Compound, Space group, Case, Functional, Remark, Result
F substituting for one Ti atom at a depth of 1.8 Å in Si-terminated C54 TiSi2(111), -, "unit cell with a < b < c, F leaves the site during geometry optimization", r²SCAN+rVV10 on rescaled rev-vdW-DF2 geometries, "the same calculation in rev-vdW-DF2 missed its lab check on pure metals; the clean surface is partly reconstructed; metastable, as the impurity lies lower away from the site", "substitutional formation energy E_f (μ_F from gaseous HF minus 1/2 H2, μ_Ti from bulk solid Ti) 2.93 eV; E_segr from a like site at 4.7 Å depth to this site (negative if exothermic) -1.63 eV"
gas-phase reaction Ge(iPr)Cl3 → GeHCl3 + propene, -, -, r²SCAN-D4//PBE0-D3(BJ), not checked against measurements, "molar enthalpy of reaction, Δ_rH_m, at 298 K 137.7 kJ mol⁻¹"
hafnia, #29, "Si_Hf–Si_Hf complex, charge 0, C1 symmetry, further mode above the host's phonon bands: the only one, largest on an O with 3 Hf and 2 O as neighbours", DFT-r2SCAN, -, ω_harm 830 cm⁻¹
amorphous InGaZnO4 cooled from the melt at 3 K/ps, -, "O atom (bonded to 3 In; 3.56 Å from the defect) at interstitial H (charge -1; as a hydroxyl; nearest metals In at 2.3 Å, Ga at 2.5 Å, In at 2.5 Å, Ga at 2.8 Å and Zn at 3.0 Å)", DFT-r2SCAN, "not checked against measurements; a learned potential made the glass; metals trap two of the electrons, and in HSE06 such forms are almost never as stable as charge +1; without the cell's charged background, about 0.2 eV higher per unit of positive charge; with the core hole its sign may differ", "O 1s binding energy shift in the initial-state approximation, relative to the O mean in the pristine film -0.54 eV; change in the atom's initial-state O 1s binding energy on introducing the defect 0.02 eV"